According to rMS-RPBEl, Ba3NiO4 (R-3c) has a largest on-site spin moment of 1.341 μ_B.

At the DFT-PBEsol level, neutral F in an interstitial position (F_i) in Ba4P2S (I4_1/amd) (periodic cell with 28 atoms) (remark: doubtful: differences from other cells or methods may come from unequal k-meshes, smearings or other settings) shows a largest on-site spin moment of 0.135 μ_B.

At the DFT-HSE06 level, SrFeO6I (P312) (remark: not the ground state) shows a largest on-site spin moment of 4.173 μ_B.

At the HISS level, Cr4AgZnTe5Se3 (Cm) shows a largest on-site spin moment of 3.344 μ_B.